Simulation summary

Ni4PtZn (Cmmm) | r2SCAN meta-GGA | formation energy per atom: -0.15 eV per atom
P4O6S (P21/c, No. 14) | r²SCAN+rVV10 | Bader partial charge averaged over P sites: 2.61 e | Bader partial charge averaged over O sites: -1.57 e | Bader partial charge averaged over S sites: -1.02 e
K8(H6TeO6)(P8O24)·2H2O (P-1, No. 2) | r²SCAN with spin–orbit coupling | energy separation of the spin-split valence bands: 0.00 meV | VB spin-splitting coefficient α: 0.00 eV Å | conduction-band spin splitting: 0.00 meV | conduction-band spin-splitting coefficient α: 0.00 eV Å
CoNi2Sb6 (P-31m, No. 162) | r2SCAN meta-GGA | formation energy per atom: -0.12 eV per atom
SrPuNi2P2 (P-3m1, No. 164) | r2SCAN meta-GGA | site-resolved magnetic moment (Pu): 4.65 μ_B | site-resolved magnetic moment (Ni): -0.16 μ_B | site-resolved magnetic moment (P): -0.05 μ_B
Zr2AgIn (I4/mmm) | r2SCAN meta-GGA | density of states at the Fermi level: 0.62 per eV per atom
K5TlF8 (I-4) | r²SCAN shifted to the HSE06 gap | direct-transition absorption onset at α = 1 × 10⁴ cm⁻¹: 5.19 eV | calculated onset energy in excess of the band gap Eg: 0.12 eV | direct-transition absorption onset at α = 10 × 10⁴ cm⁻¹: 5.61 eV | 589 nm absorption coefficient due to k-conserving transitions: 0.00 per μm | ideal PCE at 0.5 μm absorber thickness (direct transitions only): 0.0 %
Fe3Ni (P4/mmm, No. 123) | r2SCAN meta-GGA | density of states at the Fermi level: 0.78 per eV per atom
Y3ScAu2 (Pmc21, No. 26) | r2SCAN meta-GGA | wavelength of the reflectance dip: 400 nm | dip reflectivity R_dip: 41 %
CaAc2B10O19 (C2, No. 5) | r2SCAN meta-GGA | electron occupation of the 6d subshell per actinium atom: 1.0 | DOS-weighted average of E − E_VBM over occupied Ac 6d states: -2.77 eV | electron occupation of the 5f subshell per actinium atom: 0.4 | DOS-weighted average of E − E_VBM over occupied Ac 5f states: -2.31 eV | electron occupation of the 2p subshell per boron atom: 1.1 | DOS-weighted average of E − E_VBM over occupied B 2p states: -5.21 eV
Cs3Pb2F7 (I4/mmm, No. 139) | r²SCAN shifted to the HSE06 gap with spin–orbit coupling | n⊥c (λ = 589 nm): 1.72 | refractive index along the c axis at 589 nm: 1.70
Co3Ir (I4/mmm) | r2SCAN meta-GGA | bulk modulus B0: 231 GPa
Li4Ag3CaF12 (Im-3, No. 204) | r2SCAN meta-GGA | cell volume per atom: 10.7 Å³ per atom
RbTlSO4 (Cmcm, No. 63) | r²SCAN with spin–orbit coupling | energy separation of the spin-split valence bands: 0.00 meV | VB spin-splitting coefficient α: 0.00 eV Å | conduction-band spin splitting: 0.00 meV | conduction-band spin-splitting coefficient α: 0.00 eV Å
C8H10N4O4S (P-1, No. 2) | r²SCAN+rVV10 | formation energy per atom: -0.25 eV per atom
Sr8Pd2Pt (C2/m) | r2SCAN meta-GGA | electron occupation of the 4d subshell per palladium atom: 9.8 | occupied Pd 4d band centre relative to EF: -2.76 eV | electron occupation of the 5d subshell per platinum atom: 9.6 | occupied Pt 5d band centre relative to EF: -3.10 eV
Sc2Pt2Zn15 (R-3m) | r2SCAN meta-GGA | resistivity–mean free path product along the worst axis: 18.4 ×10⁻¹⁶ Ω m²
La2RuPt3As4 (P-4m2, No. 115) | r2SCAN meta-GGA | electric field gradient Vzz at La: -0.33 ×10²¹ V/m² | electric field gradient asymmetry η at the lanthanum nucleus: 0.50 | magnitude of e²qQ/h at the La site: 1.63 MHz | highest NQR transition frequency for La: 0.340 MHz | electric field gradient Vzz at Ru: -5.92 ×10²¹ V/m² | electric field gradient asymmetry η at the ruthenium nucleus: 0.00
Mg6RhIn2 (P-62m, No. 189) | r2SCAN meta-GGA | density of states at the Fermi level: 0.29 per eV per atom
CoS (P4/m) | r2SCAN meta-GGA | E_above_hull: 147 meV atom⁻¹ | crystal binding energy relative to isolated atoms: 4.20 eV per atom | mass density: 3.34 g/cm^3; vs experiment: CoS (P63/mmc): cohesive energy = 4.1 eV per atom, density = 5.95 g/cm³
RbBiMnI6 (P312, No. 149) | r²SCAN+U+rVV10 shifted to the HSE06 gap | n⊥c (λ = 589 nm): 2.35 | refractive index along the c axis at 589 nm: 2.25
Ca4Zn3Sn (R-3m, No. 166) | r2SCAN meta-GGA | reflectivity at 450 nm: 52 % | reflectivity at 550 nm: 56 % | reflectivity at 633 nm: 58 % | reflectivity at 650 nm: 58 %
CrCoRuGa (F-43m, No. 216) | r2SCAN meta-GGA | largest sphere-integrated spin magnetic moment: 2.15 μ_B
Ti6V2Mo (P-1, No. 2) | r2SCAN meta-GGA | second-order elastic constant C24: 0.6 GPa | second-order elastic constant C25: 3.1 GPa | second-order elastic constant C26: -2.6 GPa | second-order elastic constant C34: 1.1 GPa | second-order elastic constant C35: -1.9 GPa | second-order elastic constant C36: -3.0 GPa